DD-r²SCAN run on beta-Ga2O3, Ti_{Ga}-V_{O} associate, on the Ga site with 6 O neighbours at a mean 2.00 Å and the O site with 4 Ga neighbours at a mean 2.01 Å, net spin 0 μB at charge +3 and 1 μB at charge +2 (remark: one charge is never the lowest (negative U); the pair isn't bound at some charges; such barriers missed their lab check, and real ones can be far lower) finished: electron capture barrier from Marcus theory (initial charge state +3) = 0.23 eV
DD-r²SCAN run on sapphire (Al2O3), Co_{Al}, net spin 2 μB at charge 0 and 3 μB at charge -1, in a metastable form at charge 0 (remark: a lower electronic state was found; such barriers missed their lab check, and real ones can be far lower) finished: non-radiative hole-capture barrier by Marcus theory, starting from charge state -1 = 0.52 eV
HISS run on tetragonal GeO2, Ag_{Ge}, net spin 0 μB at charge +1 and 1 μB at charge 0, in a metastable form at charge +1 (remark: such barriers missed their lab check, and real ones can be far lower) finished: electron capture barrier from Marcus theory (initial charge state +1) = 2.12 eV, classical hole trapping barrier from configuration-coordinate potential energy curves, defect charge 0 before capture = 0.01 eV, non-radiative hole-capture barrier by Marcus theory, starting from charge state 0 = 0.00 eV
DD-r²SCAN run on diamond cubic Si [Fd-3m, No. 227], Ge_{Si}-S_{Si} associate, net spin 1 μB at charge +1 and 0 μB at charge 0 (remark: other motions may carry the capture; such barriers missed their lab check, and real ones can be far lower) finished: electron capture barrier from Marcus theory (initial charge state +1) = 0.17 eV